r2SCAN predicts that Sc3RhAl3Si2 (P-62m, No. 189) has a heat of formation of -0.9 eV/atom.
r2SCAN predicts that the neutral copper interstitial in PtPdF5 (C2/c, No. 15) (28-atom supercell, referenced to the pure elements) (remark: doubtful) has a ΔE_f of -1.2 eV.
HSE06 predicts that a neutral missing germanium atom (3-fold site) in GeSe (Cm, No. 8) (Ge-rich limit, 30-atom supercell) (remark: doubtful: it includes the strain energy of another functional's geometry) has a ΔE_f of 0.7 eV.
HSE06 gives nitrogen at the boron position in YB6 (Pm-3m, No. 221) (substituted fraction x = 1/48) (remark: doubtful: it includes the strain energy of another functional's geometry) a substitution energy E_sub of 2.8 eV.
HSE06 gives a (0001) slab of Au2SnSb2 (R-3m, No. 166) (t_film = 8.0 Å) a calculated band-gap energy of 0.0 eV.
r2SCAN gives gold at the copper position in KH3Cu2S2O10 (C2/m, No. 12) (substituted fraction x = 1/4) (remark: doubtful: a missing or small moment may come from starting with too little spin, or none) a total spin moment per cell of 2 Bohr magnetons.
r2SCAN gives Sr2Ag4TeS3 (Amm2, No. 38) a harmonic mean of the directional hole effective masses of 0.728 m_e.
r²SCAN+rVV10 gives a (110) slab of Ti4WCo3 (P4/mmm, No. 123) (t_film = 4.3 Å) a specific surface energy of 2.4 J/m2.
HSE06 gives a (110) slab of In3Te (P4/mmm, No. 123) (t_film = 8.3 Å) an electron work function of 4.3 eV.
PBEsol predicts that a neutral Cu interstitial in RuTlTeO6 (P312) (27-atom cell) has a largest host-atom relaxation distance of 0.137 angstrom.
HSE06 gives a neutral aluminum-on-zinc antisite defect in Pt5ZnAl2 (Cmmm, No. 65) (32-atom supercell, referenced to the pure elements) (remark: doubtful: it includes the strain energy of another functional's geometry) a ΔE_f of -1.2 eV.
PET-OMat-S (machine-learned potential) gives InAl2N3 (Cc, No. 9) a heat of formation of -0.9 eV/atom.
r²SCAN+rVV10 predicts that the neutral gallium self-interstitial in In3GaAl4N8 (P3m1, No. 156) (48-atom supercell, referenced to the pure elements) has a ΔE_f of 5.4 eV.
r2SCAN gives Pb4CdS5 (Immm, No. 71) an atomic volume of 25 A^3/atom.
r2SCAN predicts that a (100) slab of MgCd2SSe2 (Cmc21, No. 36) (t_film = 6.3 Å) has a specific surface energy of 0.4 J/m2.
HSE06 predicts that a (100) slab of NbPd4 (I4/m, No. 87) (t_film = 12.5 Å) has an electron work function of 4.2 eV.
HSE12s gives ZrTaCoSi2 (I-4m2, No. 119) a net magnetic moment μ of 0.4 Bohr magnetons per atom.
PBEsol+D3 gives MgZn2S2Se (Cm) a calculated widest band gap in the vicinity of the Fermi level of 2.182 eV and a calculated gap between the highest occupied and lowest unoccupied levels of 2.182 eV.
PET-MAD-S 1.6 (machine-learned potential) gives Ta substituting for Mo in Ti6MoFe (I4/mmm) (1 in 4) a substitution energy E_sub of 1.1 eV.
PBEsol predicts that a neutral Pt vacancy (12-fold site) in CoPt4Ni3Si4 (Pm) (24-atom cell) has a DOS within ~0.4 eV of E_F of 0.321 states/eV per atom.
HSE06 predicts that H substituting for O (3-fold site) in NaNiAsO4 (R-3) (1 in 24) has a calculated widest band gap in the vicinity of the Fermi level of 2.362 eV, a calculated gap between the highest occupied and lowest unoccupied levels of 2.362 eV, a total spin moment per cell of 11 Bohr magnetons and a largest on-site spin moment of 1.753 Bohr magnetons.
PET-MAD-S 1.6 (machine-learned potential) predicts that Ti4InSnC2 (P-6m2, No. 187) has an elastic stiffness constant C44 of 91.04 GPa, a Poisson's ratio from the Hill-averaged bulk and shear moduli of 0.205, an aggregate compressional wave velocity V_P of 6.229 km s⁻¹, a transverse acoustic velocity v_T in polycrystalline form of 3.792 km s⁻¹ and a Debye temperature from elastic wave velocities of 505.9 K.
HSE06 gives HfIr3B4 (P63/m, No. 176) a DOS within ~0.4 eV of E_F of 0.201 states/eV per atom.
HSE06 predicts that selenium at the chlorine position in SnClI (Pnma, No. 62) (substituted fraction x = 1/8) has a calculated widest band gap in the vicinity of the Fermi level of 2.293 eV, a calculated gap between the highest occupied and lowest unoccupied levels of 0.000 eV, a total spin moment per cell of 0.994 Bohr magnetons and a largest on-site spin moment of 0.238 Bohr magnetons.